Calculated properties

Compound; Space group; System; Theory; Calculated smallest direct gap [eV]
Sn2Si3C4Ge(11-20) surface; R3m, #160; film thickness 3.4 Å; PBEsol; 0.997